We ran r2SCAN+U on hexagonal BaSrCo₂O₆ (No. 187) and found that its E_VBM − E_VBM(opposite spin) is 0.25 eV and its energy of the other spin channel's band edge above the conduction band minimum is 0.29 eV. We ran r2SCAN+U on KNpO2(NO3)3 (C2/c) and found that its E_VBM − E_VBM(opposite spin) is 0.50 eV and its energy of the other spin channel's band edge above the conduction band minimum is 0.52 eV.